First-principles data

Compound & Space group & Functional & Remark & Formation energy from the elements [eV/atom] \\
\hline
Zr$_{2}$TiNi & P4mm & HSE06 & doubtful: it includes the strain energy of another functional's geometry & -0.13 \\
Au$_{4}$AgSn & C2/m & r2SCAN & - & -0.03 \\
Ba$_{2}$Ir$_{3}$O$_{9}$ & I23 & optPBE-vdW & doubtful: it includes the strain energy of another functional's geometry & -1.62 \\
Hf3Cu4SiGe & P-6 & PET-MAD-S 1.6 (machine-learned potential) & - & -0.50 \\
Pb$_{5}$SnSe$_{6}$ & P2/m & r2SCAN & - & -0.63 \\
Sc9Bi3CN2 & P-3m1 & r2SCAN+SOC & - & -1.00 \\
LaSc2Rh9 & C2/m & vdW-DF3-opt2 & doubtful: it includes the strain energy of another functional's geometry & -0.51 \\
LaScP & I4/mmm & r2SCAN+SOC & doubtful: it includes the strain energy of another functional's geometry & -1.19 \\
MgTi$_{2}$C & R3m & LDA & doubtful: it includes the strain energy of another functional's geometry & -0.49 \\
SrZnAsF & P4/nmm & r2SCAN & - & -2.12 \\
Ti$_{3}$MoSi$_{4}$ & Cmc2$_{1}$ & r2SCAN+SOC & doubtful: it includes the strain energy of another functional's geometry & -0.66 \\
BaRhCu2 & R-3m & r2SCAN & - & -0.11 \\
ordered MoSe$_{1.5}$Te$_{0.5}$ & P$\bar{1}$ & r2SCAN+D3(BJ) & - & -0.56 \\
SrO3 & Aea2 & LDA & doubtful: it includes the strain energy of another functional's geometry & -1.73 \\
RuNi$_{3}$Cu$_{2}$ & P3m1 & r2SCAN & doubtful & 0.12 \\
NbMoN2 & P63/mmc & PBEsol & - & -0.98 \\
Cr2Rh5 & C2/c & PBEsol & - & -0.10 \\
ordered Ta$_{1.75}$Nb$_{0.25}$C & P3m1 & PET-OMat-S (machine-learned potential) & - & -0.62 \\
Zr$_{2}$Ni$_{4}$GaSb & P$\bar{3}$m1 & r2SCAN & - & -0.60 \\
Ta$_{4}$W$_{5}$ & P$\bar{3}$m1 & r2SCAN & - & -0.11 \\
CrNiMo2B2 & Pnc2 & r2SCAN & - & -0.19 \\
In4As3PS8Se8 & C2 & PBEsol & - & -0.20 \\
SrCuMnSe$_{3}$ & P2$_{1}$/m & SevenNet-l3i5 (machine-learned potential) & - & -0.88 \\
TiPt$_{4}$Se$_{5}$Te$_{5}$ & P3m1 & rVV10 & - & -0.42 \\